Computed values

We ran PBEsol on HSE06 geometries on a beryllium–magnesium defect pair (Be_C–Mg_C) in cubic diamond (carbon) (charge 0, spin 1, about C3v symmetry, nucleus: Be with 6 C at 1.63 to 1.89 Å and 1 Mg at 1.90 Å, part of the defect, 3.47 Å from the atom with the most spin) and found that its isotropic part of the beryllium-9 hyperfine coupling tensor is 0.50 MHz, its ⁹Be dipolar HFC constant A_dip (A∥ = A_iso + 2A_dip) is -0.05 MHz, its CQ(⁹Be) is 1.83 MHz and its spin density integrated over the atom's Voronoi cell is 0.010 electrons.

We ran PBE0-D3(BJ) on r²SCAN+rVV10 geometries on the reaction Ge-O + HCl → Ge-Cl + H-O of one molecule with one Ge-O bond in GeO2 (amorphous) (at one 1.74 Å bond picked as typical, with the attacked Ge bonded to 4 O, and the leaving O to 2 Ge at an angle of 126° to the bond) (remark: a learned potential made the glass; the attacked bond doesn't fully break) and found that its calculated product-state energy gap of the cell at the Gamma point is 4.99 eV.